DFT results

* cubic GaSb, silicon replacing antimony (SiSb), charge -1, Td symmetry: HSE06 at r2SCAN's lattice mean distance from Si to 4 Ga neighbours (for the defect's Si, 64-site cell, one k-point) 2.436 Å